DFT results

cassiterite (tin dioxide), Zn_Sn–F_O pair, charge 0, spin 1/2, about Cs symmetry, nucleus: Sn with 6 O at 1.99 to 2.16 Å, 2.16 Å from the atom with the most spin
functional: HSE06
remark: the isotropic part lacks core polarization
principal ¹¹⁹Sn hyperfine value (smallest in size): 114 MHz
principal ¹¹⁹Sn hyperfine value (middle in size): 119 MHz
principal ¹¹⁹Sn hyperfine value (largest in size): 136 MHz

diamond-cubic germanium (space group Fd-3m), H_i–Sn_Ge pair, at the measured lattice, charge 0, spin 1/2, about C3v symmetry, nucleus: Sn with 4 Ge at 2.60 to 2.84 Å, part of the defect and with the most spin
functional: HSE06
remark: this charge is never the stable one; sensitive to the k-mesh; rough, as it's sensitive to the k-mesh; the isotropic part lacks core polarization
principal ¹¹⁹Sn hyperfine value (smallest in size): -1868 MHz
principal ¹¹⁹Sn hyperfine value (middle in size): -1868 MHz
principal ¹¹⁹Sn hyperfine value (largest in size): -2625 MHz

α-quartz SiO2 (space group P3221), Sn on Si's site next to Sn on Si's site, charge -1, spin 1/2, about C1 symmetry, nucleus: Sn with 4 O at 1.94 to 2.03 Å, part of the defect, 2.03 Å from the atom with the most spin
functional: HSE06
remark: a lower, rearranged state exists; the isotropic part lacks core polarization
principal ¹¹⁹Sn hyperfine value (smallest in size): -4648 MHz
principal ¹¹⁹Sn hyperfine value (middle in size): -4698 MHz
principal ¹¹⁹Sn hyperfine value (largest in size): -5013 MHz

IGZO (space group P2/m), Sn_Ga–Li_Zn pair, Ga and Zn ordered in rows, charge +1, spin 1/2, about C1 symmetry, nucleus: Sn with 5 O at 1.96 to 2.08 Å, part of the defect, 4.14 Å from the atom with the most spin
functional: HSE06
remark: the isotropic part lacks core polarization
principal ¹¹⁹Sn hyperfine value (smallest in size): 8.77 MHz
principal ¹¹⁹Sn hyperfine value (middle in size): 9.93 MHz
principal ¹¹⁹Sn hyperfine value (largest in size): 10.1 MHz

zinc-blende gallium arsenide (space group F-43m), Sn_Ga–O_As pair, charge +1, spin 1/2, about C3v symmetry, nucleus: Sn with 3 As at 2.61 Å and 1 O at 2.97 Å, part of the defect and with the most spin
functional: HSE06
remark: this charge is never the stable one; the isotropic part lacks core polarization
principal ¹¹⁹Sn hyperfine value (smallest in size): -4430 MHz
principal ¹¹⁹Sn hyperfine value (middle in size): -4430 MHz
principal ¹¹⁹Sn hyperfine value (largest in size): -5415 MHz

m-hafnium oxide, O_i–Sn_Hf pair, charge -1, spin 1/2, about C1 symmetry, nucleus: Sn with 7 O at 2.03 to 2.29 Å, part of the defect, 3.62 Å from the atom with the most spin
functional: HSE06
remark: this charge is never the stable one; the isotropic part lacks core polarization
principal ¹¹⁹Sn hyperfine value (smallest in size): 0.64 MHz
principal ¹¹⁹Sn hyperfine value (middle in size): 2.12 MHz
principal ¹¹⁹Sn hyperfine value (largest in size): 2.20 MHz